Calculated properties

B3LYP-D4/C-PCM gives the 2nd intermediate in Sc-N cleavage with HF$_2$⁻(aq) as the etching species and the Sc(OH)$_2$(H$_2$O)-NHSc(OH)$_2$(H$_2$O) cluster standing in for ScN (3 further explicit waters, etchant at 1 mol/L, a path on which the metal first binds the new group; at this point: with the bond whole and a new group other than water on the metal) a scandium–nitrogen separation along the bond to the leaving group of 2.249 angstrom.

B3LYP-D4/C-PCM gives the third transition state in the aqueous cleavage of the Sc-N bond of Sc(OH)2(H2O)-NHSc(OH)2(H2O) (a cluster model of ScN) by H2O2 (keeping its O-O bond) (3 further explicit waters, etchant at 1 mol/L, a path on which the metal first binds the new group; at this point: Sc-N breaks and H transfer) a scandium–nitrogen separation along the bond to the leaving group of 2.901 angstrom and an imaginary-mode frequency ν$_i$ (magnitude) of 144 cm-1.

B3LYP-D4/C-PCM gives the TS2 structure for aqueous-phase Sc–N scission of Sc(OH)$_2$(H$_2$O)-NHSc(OH)$_2$(H$_2$O) (a molecular model of ScN) by the HF$_2$⁻ anion (3 further explicit waters, etchant at 1 mol/L, a path on which the metal first binds the new group; at this point: Sc-F forms) a scandium–nitrogen separation along the bond to the leaving group of 2.159 angstrom, an imaginary-mode frequency ν$_i$ (magnitude) of 106 cm-1, a Sc-F distance (forming bond) of 3.015 angstrom and an angle between the forming bond and the leaving-group bond of 140 degrees.

ωB97X-D3(BJ) predicts that the gas-phase protolysis ScCl3 + (CH3)2NNH2 → Sc(CH3N(CH3)NH)Cl2 + HCl has a Sc–N internuclear separation for the new bond in the first-listed product of 1.95 angstrom, a Mayer bond index for the Sc-N bond formed in the first product of 1.25, a charge on Sc in the first product from Hirshfeld population analysis of 0.60 e, a r(H–Cl) for the bond formed in the second product of 1.28 angstrom and a Mayer bond order (MBO) of the newly formed H–Cl bond in the second product of 0.99.

ωB97X-D3(BJ) predicts that the product complex of the gas-phase ligand exchange Sc(N(CH3)2)3 + AlH3 → ScH(N(CH3)2)2 + AlH2(N(CH3)2) (singlet) has a Sc-N bond length (bond that breaks during the reaction) of 2.18 angstrom, a Sc–N Mayer BO (bond cleaved in the reaction) of 0.48, an Al-H bond length (bond that breaks during the reaction) of 4.38 angstrom, an Al–H Mayer BO (bond cleaved in the reaction) of 0.00, a distance between the Sc and H atoms that become bonded in the reaction of 1.86 angstrom and a Mayer bond order for the scandium–hydrogen bond established in the course of the reaction of 0.99.

B3LYP-D4/C-PCM predicts that the first activated complex in the rupture of the Sc-N bond of the ScN model cluster Sc(OH)$_2$(H$_2$O)-NHSc(OH)$_2$(H$_2$O) by the F⁻ anion in aqueous medium (3 further explicit waters, etchant at 1 mol/L, a path on which the metal first binds the new group; at this point: Sc-F forms) has a scandium–nitrogen separation along the bond to the leaving group of 2.168 angstrom, an imaginary-mode frequency ν$_i$ (magnitude) of 75 cm-1, a Sc-F distance (forming bond) of 3.085 angstrom and an angle between the forming bond and the leaving-group bond of 77 degrees.

PBE0-D3(BJ) gives gaseous Sc(NEtMe)3 a Sc-N bond distance, center to ligand of 2.017 angstrom, a central Sc atomic charge from intrinsic atomic orbitals of 1.29 e and a Bader charge of the central Sc atom of 1.97 e.